{"formula": "TiTaCo6", "sg": "P4/mmm", "xc": "PBE", "E_f [eV per atom]": -0.19}
{"formula": "AgCu2Br3", "sg": "I-4m2", "xc": "r2SCAN+D4", "remark": "doubtful: it includes the strain energy of another functional's geometry", "E_f [eV per atom]": -0.47}
{"formula": "Al3Te2S", "sg": "P-3m1", "xc": "LDA", "remark": "doubtful: it includes the strain energy of another functional's geometry", "E_f [eV per atom]": -0.36}
{"formula": "TaWC2", "sg": "Fd-3m", "xc": "PBEsol", "remark": "doubtful: it includes the strain energy of another functional's geometry", "E_f [eV per atom]": -0.24}
{"formula": "NbV4MoC6", "sg": "P-6m2", "xc": "PET-OMat-S (machine-learned potential)", "E_f [eV per atom]": -0.19}
{"formula": "AgCuTa2S6", "sg": "Cmmm", "xc": "PBEsol", "E_f [eV per atom]": -0.41}
{"formula": "Hf2GeSiO8", "sg": "I-4", "xc": "MACE-MPA-0 (machine-learned potential)", "E_f [eV per atom]": -3.03}
{"formula": "ZnPbSSe", "sg": "R3m", "xc": "r2SCAN", "remark": "doubtful: it includes the strain energy of another functional's geometry", "E_f [eV per atom]": -0.59}
{"formula": "IrPdNiSi6", "sg": "Imm2", "xc": "optB88-vdW", "E_f [eV per atom]": -0.25}
{"formula": "HfTiW2O10", "sg": "Pmm2", "xc": "r2SCAN", "remark": "doubtful: it includes the strain energy of another functional's geometry", "E_f [eV per atom]": -2.76}
{"formula": "Hf4C3N", "sg": "R-3m", "xc": "MACE-MPA-0 (machine-learned potential)", "E_f [eV per atom]": -1.27}
{"formula": "Sn2SSe", "sg": "P21/c", "xc": "r2SCAN", "remark": "doubtful: it includes the strain energy of another functional's geometry", "E_f [eV per atom]": -0.46}
{"formula": "BiSbTe3", "sg": "P2/m", "xc": "MACE-MPA-0 (machine-learned potential)", "remark": "doubtful: it includes the strain energy of another functional's geometry", "E_f [eV per atom]": -0.21}
{"formula": "GaAlP2", "sg": "Cm", "xc": "PBE", "E_f [eV per atom]": -0.53}
{"formula": "Ru2PdNiSi2", "sg": "P-6m2", "xc": "PBE", "E_f [eV per atom]": -0.31}
{"formula": "Hf2SiGe", "sg": "Pmma", "xc": "PBE", "E_f [eV per atom]": -0.46}
{"formula": "ZrPtS4", "sg": "C2/m", "xc": "PET-OMAD-S+D3(BJ) (machine-learned potential)", "E_f [eV per atom]": -1.03}
{"formula": "Mg5Co9P7", "sg": "P-6", "xc": "PBE", "remark": "doubtful: the cell isn't fully relaxed", "E_f [eV per atom]": -0.39}
{"formula": "SrZrPd4Si4", "sg": "P4mm", "xc": "MACE-MPA-0 (machine-learned potential)", "E_f [eV per atom]": -0.72}
{"formula": "orthorhombic tridymite (SiO2)", "sg": "C2221", "xc": "r2SCAN+D4", "remark": "doubtful: it includes the strain energy of another functional's geometry", "E_f [eV per atom]": -3.06, "lab value": "SiO2 (low quartz (α-quartz), P3121): formation enthalpy -910.9 kJ/mol (298 K)"}
{"formula": "NbAs2", "sg": "I4/mmm", "xc": "SevenNet-l3i5 (machine-learned potential)", "remark": "doubtful: it relaxed to a cell whose proportions differ from the given one's by over 8%", "E_f [eV per atom]": -0.42}
{"formula": "Sn5SSe2Te2", "sg": "Cm", "xc": "PET-OMat-S (machine-learned potential)", "E_f [eV per atom]": -0.37}
{"formula": "Al6P2AsSb3", "sg": "Pmm2", "xc": "PBE+D4", "E_f [eV per atom]": -0.27}
{"formula": "SrCaZr2O6", "sg": "Imm2", "xc": "r2SCAN+rVV10", "remark": "doubtful: it includes the strain energy of another functional's geometry", "E_f [eV per atom]": -3.68}